Computed values

| compound | symmetry | system | method | remark | formation energy E_f [eV] |
|---|---|---|---|---|---|
| AsCoNi | Pnma, No. 62 | V_As⁰ center, 24-atom simulation cell, with respect to the elemental phases | MACE-MPA-0 (machine-learned potential) | - | 2.65 |
| HfKO₃ | C2/m, No. 12 | V_K⁰ center, 40-atom simulation cell, with respect to the elemental phases | rev-vdW-DF2 | doubtful: it includes the strain energy of another functional's geometry | 3.38 |
| AlGeTa₆ | Pm3̄, No. 200 | Cᵢ⁰ center, 32-atom simulation cell, with respect to the elemental phases | rev-vdW-DF2 | doubtful: it includes the strain energy of another functional's geometry | 0.77 |
| ZrTa3C4 | R-3m | neutral Ta vacancy (site 1 of 2), 32-atom cell, from the pure elements | SCAN+rVV10 | doubtful: it includes the strain energy of another functional's geometry | 5.34 |
| CaGa₃Rh | I4mm, No. 107 | Ga_Rh⁰ center, 25-atom simulation cell, with respect to the elemental phases | MACE-MPA-0 (machine-learned potential) | - | 0.84 |
| BaIrO₆Pt | P312, No. 149 | V_O⁰ center, 27-atom simulation cell, with respect to the elemental phases | SevenNet-0 (machine-learned potential) | - | 1.88 |
| STe₃Zn₄ | R3m, No. 160 | V_Zn⁰ center (site 4 of 4), 32-atom simulation cell, with respect to the elemental phases | DFT (r2SCAN) | doubtful | 2.57 |
| Sr3Bi2 | R-3c | neutral Xe interstitial, 30-atom cell, Bi-rich | hybrid DFT (HSE06) | doubtful: it includes the strain energy of another functional's geometry | 1.53 |
| K2Li2SSe | P4mm | neutral Li vacancy, 24-atom cell, from the pure elements | AM05 | doubtful: it includes the strain energy of another functional's geometry | 3.01 |
| AsRhZr | P31m, No. 157 | V_Zr⁰ center, 27-atom simulation cell, with respect to the elemental phases | PET-OMAD-S (machine-learned potential) | - | 2.21 |
| InN₃Sc₂ | C2/c, No. 15 | V_Sc⁰ center (site 1 of 2), 36-atom simulation cell, with respect to the elemental phases | r²SCAN+D3(BJ) | - | 10.19 |
| AlCdLa₃S₇ | P6₃, No. 173 | Cd_La⁰ center, 24-atom simulation cell, with respect to the elemental phases | AM05 | doubtful: it includes the strain energy of another functional's geometry | 6.20 |
| LaO₆Sc₃ | R3, No. 146 | V_Sc⁰ center (site 1 of 3), 40-atom simulation cell, with respect to the elemental phases | r²SCAN+D3(BJ) | doubtful: it includes the strain energy of another functional's geometry | 14.17 |
| Cd₃Hg₂Te₆Zn | Pm, No. 6 | Cd_Te⁰ center (site 1 of 6), 24-atom simulation cell, with respect to the elemental phases | SCAN+rVV10 | doubtful: it includes the strain energy of another functional's geometry | 2.09 |
| Cu₁₁Sb₃ | Pm, No. 6 | V_Cu⁰ center (site 2 of 11), in the copper-rich limit, using a cell of 28 atoms | r²SCAN+SOC | doubtful: it includes the strain energy of another functional's geometry | -0.15 |
| CdZn3S4 | Cm | neutral S vacancy (site 3 of 4), 32-atom cell, from the pure elements | DFT-LDA | - | 4.34 |